Computed values

DFT (r2SCAN) predicts that a defect pair of H in an interstitial position and an O vacancy defect in ordered Hf$_{0.5}$Zr$_{0.5}$O$_{2}$ in Pc (on the O site with 2 Hf + 1 Zr neighbours at a mean 2.11 Å, net spin 1 μB at charge +2 and 0 μB at charge +1, in a metastable form at charge +1) (remark: one charge is never the lowest (negative U); the pair isn't bound at some charges; the host also self-traps holes; such values missed their lab check) has an emission bandwidth at 0 K for hole capture by a center of charge +1 of 0.47 eV.
HISS predicts that W on Al's site in α-Al2O3 in R-3c (net spin 0 μB at charge +3 and 1 μB at charge +2) (remark: a lower state was found; such values missed their lab check) has an emission bandwidth at 0 K for hole capture by a center of charge +2 of 0.76 eV.